Simulation summary

At the HSE06 hybrid DFT level, SnWS3Se (No. 156) (remark: doubtful: the step to a band edge, which was taken from another method's bands, may not hold here) shows a calculated direct gap Eg,dir of 1.744 eV.
According to DFT (PBE), RbO4I (No. 216) has a calculated direct gap Eg,dir of 2.207 eV.
According to DFT (PBEsol), bismuth oxyselenide (No. 139) (ε_[001] = -0.75%, uniaxial) has a calculated direct gap Eg,dir of 1.247 eV.
At the B3LYP level, PtTiSi (No. 216) shows a calculated direct gap Eg,dir of 3.010 eV.